Computed values

r²SCAN+rVV10 run on amorphous Si3N4 bearing 4.3 fluorine atoms and 4.3 NH groups per square nanometer, reaction N-H* + Hf(MeCp)2Me(OMe) → N-Hf(MeCp)2Me* + MeOH (Hf(MeCp)2Me(OMe) = methoxo(methyl)bis(methylcyclopentadienyl)hafnium), slab cell with a surface area of 1.16 nm² (remark: its edge-sharing tetrahedra may be unusually reactive; one patch of a glass that a learned potential made; the slab has a lower form) finished: Hf–N bond length of the newly formed bond in the product = 2.12 angstrom
r²SCAN+rVV10 run on (101) face of α-cristobalite (SiO2) bearing 4.9 NH2 groups per square nanometer, reaction N-H* + HfCp(NMe2)3 → N-Hf(NMe2)3* + CpH (HfCp(NMe2)3 = (cyclopentadienyl)tris(dimethylamido)hafnium), slab cell with a surface area of 1.63 nm² (remark: the slab has a lower form; the surface is metastable, as it has a lower form) finished: Hf–N bond length of the newly formed bond in the product = 2.07 angstrom
r²SCAN+rVV10 run on Si(100)(2×1) saturated with one NH2/H pair per dimer (all NH2 on one side of the row), reaction N-H* + HfCp(NMe2)3 → N-Hf(NMe2)3* + CpH (HfCp(NMe2)3 = (cyclopentadienyl)tris(dimethylamido)hafnium), slab cell with a surface area of 1.18 nm² finished: Hf–N bond length of the newly formed bond in the product = 2.12 angstrom